transition-state theory on rev-vdW-DF2//r2SCAN+rVV10 gives the reaction Mo(PhEt)2 → C16H19Mo* + H* (by C-H scission; Mo(PhEt)2 = bis(ethylbenzene)molybdenum) on pristine Cu(111) (1.48 nm² supercell, gas pressure 10 Pa) (remark: this method missed its lab check on sticking probabilities; a structure isn't fully relaxed; assumes that the H is carried off; crowded by its periodic images; the adsorbed molecule is an ion; the path was followed in a higher electronic state; the saddle may be that of another motion; with estimated vibrations) a base-10 logarithm of the per-site net rate in s⁻¹ at 150 °C, assuming no competing reactions of -5.6, a base-10 logarithm of the per-site net rate in s⁻¹ at 250 °C, assuming no competing reactions of -3.5, a base-10 logarithm of the per-site net rate in s⁻¹ at 350 °C, assuming no competing reactions of -3.0 and a base-10 logarithm of the per-site net rate in s⁻¹ at 450 °C, assuming no competing reactions of -2.6.
HSE06-D3(BJ)//r2SCAN+rVV10 gives the reaction [C6H5O]* + Ru(tmm)(CO)3 → [C6H5O]Ru(tmm)(CO)2* + CO (Ru(tmm)(CO)3 = tricarbonyl(trimethylenemethane)ruthenium) at a full inhibitor layer of phenol (bound by phenol + OH* → C6H5O* + H2O; 4.1 per nm²), less one molecule per cell, on amorphous SiO2 with 4.1 OH per nm² (1.45 nm² cell) (remark: not checked against measurements; one patch of a glass that a learned potential made; the slab has a lower form) a ΔEr for forming the adsorbed products from the non-interacting reactants of 1.77 eV and an energy of the separated products relative to the separated reactants of 1.93 eV.